Calculated properties

Calculations on Hf3CN2 (space group P2/m) with r²SCAN yield a density of states within about 0.4 eV of the Fermi energy of 0.244 states/eV per atom.

Calculations on Ta3Nb2C5 (space group Cm) with PBEsol yield an average volume per atom of 11 A^3/atom.

Calculations on boron substituting for nitrogen (site 1 of 2) in Ti3CN2 (space group P2_1/m) (25% B doping) with PBEsol yield a density of states within about 0.4 eV of the Fermi energy of 0.296 states/eV per atom.

Calculations on indium substituting for tin in rutile SnO2 (1 out of 8) with PBEsol yield a lattice parameter along the a axis of 4.802 Å, a c lattice constant of 3.227 Å, an average distance from the dopant site to its 6 nearest neighbors of 2.142 Å and a change in average atomic volume of 1.556 %.